Simulation summary

1. Al$_2$SSe$_2$ (space group I4$_1$md), point defect $\mathrm{Sb_{S}}$, 1 in 6: PBEsol substitution energy E$_{sub}$ 2.54 eV
2. stannite-type Cu$_2$HgGeS$_4$, point defect $\mathrm{Mo_{Hg}}$, 1 in 4: r²SCAN+D3(BJ) substitution energy E$_{sub}$ 0.95 eV
3. Ga$_3$AlPSb$_3$ (space group Amm2), point defect $\mathrm{Ge_{Sb}}$ (next to 4 Ga), 1 in 12: r²SCAN+SOC substitution energy E$_{sub}$ 0.53 eV
4. Ga$_4$SnSb$_2$Te (space group I-42m), point defect $\mathrm{Bi_{Te}}$, 1 in 4: MACE-MPA-0 (machine-learned potential) substitution energy E$_{sub}$ 0.77 eV
5. SrCaMnSe$_3$ (space group Cmcm), point defect $\mathrm{I_{Se}}$ (6-fold site), 1 in 18: r²SCAN+rVV10 (remark: not the ground state; doubtful: it includes the strain energy of another functional's geometry) substitution energy E$_{sub}$ 1.88 eV
6. ZrTiSe$_2$Te$_2$, point defect $\mathrm{P_{Te}}$ (site 4 of 4) in a sheet, 1 in 12: r²SCAN substitution energy E$_{sub}$ 0.87 eV
7. Sc3Zn2In (space group P4/mmm), W substituting for Sc (8-fold site), 1 in 12: PET-OMat-S (machine-learned potential) substitution energy E$_{sub}$ 2.34 eV
8. TiIrPt2 (space group P4/mmm), Au substituting for Pt, 1 in 16: TM (remark: doubtful: it includes the strain energy of another functional's geometry) substitution energy E$_{sub}$ 1.05 eV
9. barium yttrium oxide (space group Fd-3m), point defect $\mathrm{Rb_{Ba}}$, 1 in 8: HSE06 (remark: doubtful: the run may have ended in a false, metastable or unconverged electronic or spin state) substitution energy E$_{sub}$ 5.71 eV
10. Zr4CoAg (space group P4/mcc), Nb substituting for Zr, 1 in 16: r²SCAN+SOC substitution energy E$_{sub}$ 0.45 eV
11. ordered Sn$_{0.1875}$Ge$_{0.8125}$ (space group Cm), point defect $\mathrm{Sb_{Sn}}$ (site 1 of 3), 1 in 6: MACE-MPA-0 (machine-learned potential) substitution energy E$_{sub}$ 0.11 eV
12. ThSi2-type yttrium disilicide (space group I4$_1$/amd), point defect $\mathrm{Zr_{Y}}$, 1 in 10: PET-OMAD-S (machine-learned potential) substitution energy E$_{sub}$ 0.73 eV